Simulation summary

At the PBEsol level, UFeGe [P2_1/m] shows an a-axis lattice constant of 6.688 Å, a cell parameter along the b axis of 4.361 Å and a lattice parameter c of 6.823 Å.